[HSE06+rVV10 on r2SCAN+rVV10 geometries] lone platinum atom on a free-standing one-layer 1H-WSe2 membrane with one missing Se atom in the top face (remark: not checked against measurements): permeation barrier through the sheet from the upper side, relative to the adsorption site where the atom lands = 5.11 eV, penetration barrier from below, relative to the landing site = 1.68 eV
[HSE06+rVV10 on r2SCAN+rVV10 geometries] single Cs atom on freestanding monolayer h-BN with one B vacancy (remark: not checked against measurements): penetration barrier through the sheet from the landing site = 8.25 eV
[r2SCAN+rVV10] single Mo atom on free-standing ML 1H-MoSe2 with one empty Se column (remark: not checked against measurements; leaving the opening costs more): penetration barrier through the sheet from the landing site = 1.67 eV
[r2SCAN+rVV10] one Zn atom on free-standing nanoporous graphene with a H-terminated one-ring pore (6 C atoms removed, 6 rim atoms each bonded to one H) (remark: not checked against measurements): penetration barrier through the sheet from the landing site = 1.94 eV